| compound | system | method | d$_{TS}$(Rh-O), breaking bond [Å] | ν‡ (magnitude of the imaginary frequency, fixed slab) [1/cm] | net Bader charge of the adsorbate at the transition state [e] | zero-point energy correction to the forward activation energy [eV] |
|---|---|---|---|---|---|---|
| reaction Rh(CH3C(O)CHC(CH2)O)(acac)2* → Rh(acac)2* + CH3C(O)CHC(CH2)O* on Rh(211) | acac: acetylacetonate | rev-vdW-DF2 | 2.71 | 62 | -1.00 | -0.10 |